Simulation summary

Within HSE06 on r2SCAN geometries, an O atom (bonded to 2 In and 2 Zn; 2.70 Å from the defect) at interstitial H (charge -1; as H on metal; nearest metals Zn at 1.6 Å, Zn at 1.7 Å, Ga at 3.0 Å, In at 3.1 Å and Zn at 3.1 Å) in low-density amorphous InGaZnO4 (5.24 g/cm³) (remark: such values missed their lab check; a learned potential made the glass; usually not the lowest form at this charge; includes a lasting rearrangement of the glass) is found to have a ¹⁷O quadrupole coupling C_Q (eQV_zz/h) of -1.65 MHz.